Computed values

An O atom (bonded to 3 In and 1 Ga at 1.91 to 2.65 Å) in low-density amorphous InGaZnO4 (4.75 g/cm³) (pristine structure from quench run 2) was studied in HSE06 on r2SCAN geometries (remark: such values missed their lab check; a learned potential made the glass), where its C_Q (e²qQ/h) of ¹⁷O equals 4.48 MHz.